First-principles data

Y₄Ga₃Zn (Imm2)
functional: PET-OMAD-S (machine-learned potential)
E_form: -0.32 eV atom⁻¹

ordered Rb₀.₅K₀.₅AuSe₀.₅S₀.₅ (Amm2)
functional: PET-MAD-S 1.6 (machine-learned potential)
E_form: -0.87 eV atom⁻¹

TiNbC2 (R-3m)
functional: PET-OMat-S (machine-learned potential)
E_form: -0.73 eV atom⁻¹

Ni3Zn2Al (Cmmm)
functional: PET-OMat-S (machine-learned potential)
E_form: -0.39 eV atom⁻¹

SrSiSO₆ (P312)
functional: r²SCAN+rVV10
E_form: -2.27 eV atom⁻¹

Al₃NiPt₂ (R3m)
functional: PBEsol
E_form: -0.63 eV atom⁻¹

CdPb₃STe₃ (R3m)
functional: HSE06
E_form: -0.46 eV atom⁻¹

GaIrV (I4mm)
functional: PBEsol
E_form: -0.42 eV atom⁻¹

ordered Ge₀.₇₅Si₀.₂₅C (Pm)
functional: PET-OMAD-S (machine-learned potential)
E_form: 0.75 eV atom⁻¹

ordered BiSeBr₀.₇₅Cl₀.₂₅ (Cm)
functional: LDA
E_form: -0.67 eV atom⁻¹

BaMnSnSb (Cmcm)
functional: MACE-MPA-0 (machine-learned potential)
E_form: -0.42 eV atom⁻¹

VRu2Si (P4/mmm)
functional: PBEsol
E_form: -0.54 eV atom⁻¹

Ga₇P₄Sb₃ (R3m)
functional: LDA
remark: doubtful: it includes the strain energy of another functional's geometry
E_form: -0.20 eV atom⁻¹

ordered Ta₀.₅Nb₀.₅W (P2/m)
functional: HSE06
E_form: -0.05 eV atom⁻¹

SnNbHfC (P-3m1)
functional: r²SCAN+SOC
E_form: -0.69 eV atom⁻¹

Au3Cu2Sn (R32)
functional: HSE06
E_form: 0.04 eV atom⁻¹

Ge₂Si₅C (Cmm2)
functional: PBEsol
E_form: 0.23 eV atom⁻¹

AgInSeS (I212121)
functional: r²SCAN+D4
remark: doubtful: it includes the strain energy of another functional's geometry
E_form: -0.56 eV atom⁻¹

Al₂SSe₂ (Imm2)
functional: PBEsol
E_form: -0.88 eV atom⁻¹

AlGa₂Sb₃ (P31m)
functional: PBEsol
E_form: -0.11 eV atom⁻¹

SnIrSr (P4/nmm)
functional: r²SCAN+SOC
E_form: -0.53 eV atom⁻¹

Pb2CaSbBr2Cl (P4/mmm)
functional: MS1
E_form: -0.99 eV atom⁻¹

Sc4Au4Cu3Ag (I4mm)
functional: r²SCAN
E_form: -0.59 eV atom⁻¹

Zn₂AgZr (Fm-3m)
functional: PET-OMat-S (machine-learned potential)
E_form: -0.19 eV atom⁻¹